We ran r2SCAN+rVV10 on single Co adatom on a free-standing pristine 1H-WSe2 monolayer (remark: not checked against measurements) and found that its through-sheet diffusion barrier from where the atom lands is 0.96 eV.

When interstitial Li in cubic La2O3 [Ia-3] is calculated with DD-RSH-CAM (remark: a lower state may be missing; this method missed its lab check), the highest stable charge q is 1 e and the lower limit of the stable charge states is 0.00 e.